First-principles data

DFT-PBEsol run on Nb4CN2 in I-4m2, neutral Nb vacancy (5-fold site), 35-atom cell finished: average outward displacement of the defect's nearest neighbors = 0.013 Å, max. displacement of host atoms = 0.066 Å
DFT (r2SCAN) run on TiTaSi4 in Amm2, neutral Ta-on-Ti antisite, 30-atom cell finished: average outward displacement of the defect's nearest neighbors = 0.028 Å, max. displacement of host atoms = 0.039 Å
DFT-PBEsol run on monoclinic vanadium niobium oxide VNbO₄ in P2₁/c, neutral Va_O (next to 2 Nb and 1 V), 36-site supercell finished: average outward displacement of the defect's nearest neighbors = -0.024 Å, max. displacement of host atoms = 0.128 Å
DFT-PBEsol run on orthorhombic ordered W₀.₅Mo₀.₅Si₂ in Cmmm, neutral Va_Si (next to 3 Mo, 5 Si and 2 W), 36-site supercell finished: average outward displacement of the defect's nearest neighbors = -0.027 Å, max. displacement of host atoms = 0.156 Å
DFT (r2SCAN) run on rhombohedral Si₂CGe in R3m, neutral Va_C, 28-site supercell finished: average outward displacement of the defect's nearest neighbors = -0.248 Å, max. displacement of host atoms = 1.483 Å
DFT (r2SCAN) run on monoclinic WGeSi in C2/m, neutral Va_Si, 36-site supercell finished: average outward displacement of the defect's nearest neighbors = -0.023 Å, max. displacement of host atoms = 0.183 Å
DFT (r2SCAN) run on orthorhombic silver copper sulfide AgCuS in Cmcm, neutral Va_Cu, 24-site supercell finished: average outward displacement of the defect's nearest neighbors = -0.030 Å, max. displacement of host atoms = 0.292 Å
DFT (r2SCAN) run on trigonal GeSi₄C in P3m1, neutral Va_Ge, 24-site supercell finished: average outward displacement of the defect's nearest neighbors = -0.278 Å, max. displacement of host atoms = 0.297 Å
DFT-PBEsol run on Cd3Hg3Se2Te4 in P1, neutral Te vacancy (next to 3 Cd and 1 Hg), 24-atom cell finished: average outward displacement of the defect's nearest neighbors = -0.125 Å, max. displacement of host atoms = 1.694 Å
DFT-PBEsol run on orthorhombic ordered Mg₀.₅Zn₀.₅O in Pmn2₁, neutral Zn_Mg, +2% biaxial strain in the (001) plane (hexagonal {0001}), 32-atom supercell finished: average outward displacement of the defect's nearest neighbors = 0.009 Å, max. displacement of host atoms = 0.036 Å
DFT-PBE run on trigonal TaSiC₂ in P3m1, neutral Ta_Si (site 1 of 3), 36-site supercell finished: average outward displacement of the defect's nearest neighbors = 0.145 Å, max. displacement of host atoms = 0.202 Å
DFT (r2SCAN) run on Zr₂InC MAX phase, neutral Va_In, 32-site supercell finished: average outward displacement of the defect's nearest neighbors = 0.001 Å, max. displacement of host atoms = 0.030 Å
DFT (LDA) run on Ga2Al2P3Sb in R3m, neutral Sb vacancy, 32-atom cell finished: average outward displacement of the defect's nearest neighbors = -0.299 Å, max. displacement of host atoms = 0.496 Å
r²SCAN+D3(BJ) run on trigonal In₈TeSSe₆ in P3m1, neutral Va_In (site 4 of 8), 48-site supercell finished: average outward displacement of the defect's nearest neighbors = -0.736 Å, max. displacement of host atoms = 2.104 Å
DFT-PBEsol run on tetragonal intermetallic TiTaCo₃Al₃ in P-4m2, neutral Ti_Al (next to 4 Al, 4 Co and 4 Ta), 32-site supercell finished: average outward displacement of the defect's nearest neighbors = 0.028 Å, max. displacement of host atoms = 0.084 Å
DFT (r2SCAN) run on wulfenite (PbMoO₄), neutral Va_O, 24-site supercell finished: average outward displacement of the defect's nearest neighbors = 0.174 Å, max. displacement of host atoms = 0.732 Å
DFT-PBE run on hexagonal molybdenum niobium nitride MoNbN₂ in P-6m2, neutral Va_Nb, 36-site supercell finished: average outward displacement of the defect's nearest neighbors = 0.101 Å, max. displacement of host atoms = 0.108 Å
r²SCAN+D3(BJ) run on WMoSe3Te in P3m1, neutral Mo vacancy (next to 3 Se and 3 Te), 36-atom cell finished: average outward displacement of the defect's nearest neighbors = -0.029 Å, max. displacement of host atoms = 0.180 Å
DFT-PBEsol run on triclinic magnesium cadmium mercury telluride Mg₂CdHgTe₄ in P1, neutral Va_Te (next to 2 Cd and 2 Mg), 32-site supercell finished: average outward displacement of the defect's nearest neighbors = -0.199 Å, max. displacement of host atoms = 0.900 Å
DFT-PBE run on SnGe9 in Cm, neutral Ge vacancy (site 6 of 9), 30-atom cell finished: average outward displacement of the defect's nearest neighbors = -0.339 Å, max. displacement of host atoms = 0.421 Å
DFT-PBE run on orthorhombic InAlAsSb in Pmm2, neutral Va_Al, 32-site supercell finished: average outward displacement of the defect's nearest neighbors = -0.289 Å, max. displacement of host atoms = 0.463 Å
DFT (r2SCAN) run on monoclinic In₃Ga₂P₃As₂ in Cm, neutral Va_As (next to 1 Ga and 3 In), 30-site supercell finished: average outward displacement of the defect's nearest neighbors = -0.255 Å, max. displacement of host atoms = 0.486 Å
DFT-PBEsol run on trigonal copper gallium aluminum oxide Cu₂GaAlO₄ in P-3m1, neutral Va_Cu, 32-site supercell finished: average outward displacement of the defect's nearest neighbors = 0.044 Å, max. displacement of host atoms = 0.049 Å
DFT-PBE run on rhombohedral ordered CdS₀.₆Se₀.₄ in R3m, neutral Va_S (site 1 of 3), 30-site supercell finished: average outward displacement of the defect's nearest neighbors = -0.235 Å, max. displacement of host atoms = 0.729 Å
DFT-PBE run on tetragonal Sc₂PBr₃ in P4/mmm, neutral P_Br (2-fold site), 24-site supercell finished: average outward displacement of the defect's nearest neighbors = -0.151 Å, max. displacement of host atoms = 0.189 Å
DFT-PBE run on Nb4CoP in P4/mcc, neutral Nb vacancy, 24-atom cell finished: average outward displacement of the defect's nearest neighbors = -0.017 Å, max. displacement of host atoms = 0.167 Å
DFT-PBEsol run on tetragonal GeSi₅ in I-4m2, neutral Va_Ge, 30-site supercell finished: average outward displacement of the defect's nearest neighbors = -0.427 Å, max. displacement of host atoms = 0.510 Å
DFT-PBE run on orthorhombic ordered Zr₀.₂₅Ti₀.₇₅Si₂ in C222, neutral Si_Ti (site 2 of 2), 24-site supercell finished: average outward displacement of the defect's nearest neighbors = 0.053 Å, max. displacement of host atoms = 0.313 Å
DFT (r2SCAN) run on calcite-type InBO₃, neutral Va_B, 40-site supercell finished: average outward displacement of the defect's nearest neighbors = -0.045 Å, max. displacement of host atoms = 0.049 Å
DFT (r2SCAN) run on CaCu5-type LaCu₅, neutral Va_Cu (6-fold site), 36-site supercell finished: average outward displacement of the defect's nearest neighbors = 0.019 Å, max. displacement of host atoms = 0.176 Å
DFT-PBE run on Hf3Zr2N5 in C2/m, neutral N vacancy (next to 5 Hf and 1 Zr), 30-atom cell finished: average outward displacement of the defect's nearest neighbors = 0.041 Å, max. displacement of host atoms = 0.054 Å
DFT (r2SCAN) run on KLiTa2O6 in R3, neutral Ta vacancy (site 1 of 2), 30-atom cell finished: average outward displacement of the defect's nearest neighbors = 0.366 Å, max. displacement of host atoms = 0.921 Å